DFT results

r²SCAN predicts that Co3CuO in Pm-3m has a net magnetization of 0.85 μB per atom.